{"compound": "AuInSn", "space_group": "R-3m", "system": "(0001) surface, 22.9 Å film", "method": "DFT (r2SCAN)", "DOS within ~0.2 eV of EF [states/eV per atom]": 0.384}
{"compound": "TiSi", "space_group": "Fm3̄m, no. 225", "system": "(110) facet, 5.4 Å film", "method": "DFT (PBE)", "DOS within ~0.2 eV of EF [states/eV per atom]": 0.824}
{"compound": "WMoSi₄", "space_group": "Cmmm, no. 65", "system": "(010) facet, 7.8 Å film", "method": "DFT (PBE)", "DOS within ~0.2 eV of EF [states/eV per atom]": 0.480}
{"compound": "VNbO₄", "space_group": "Imm2, no. 44", "system": "(100) facet, 5.9 Å film", "method": "DFT (PBEsol)", "DOS within ~0.2 eV of EF [states/eV per atom]": 0.372, "degree of spin polarisation around EF [%]": 90.91, "largest local spin magnetic moment μ_spin [μB]": 1.143}